| Formula | Symmetry | Method | Heat of formation [eV atom⁻¹] |
|---|---|---|---|
| La4Co2ZnCd2 | Pm | r2SCAN | -0.20 |